DFT results

r2SCAN+rVV10 predicts that the band of the O-H stretch of OH bonded to B and Hf (mixed with the O-H stretch of weakly hydrogen-bonded OH bonded to Si; one mode per cell) at the reacting site after the step B-O-H* + HfCl4 → B-O-HfCl3* + HCl (earlier: BCl3 binds at O-H and loses Cl as HCl, then H2O replaces the grafted group's Cl with OH, releasing HCl (twice)) on (101) surface of α-cristobalite SiO2 with 4.9 Q³ silanols/nm² (cell covering 1.6 square nanometres) (remark: not checked against measurements; the product may have lower forms) has an infrared intensity (per cell, field normal to the surface) of 24 km/mol.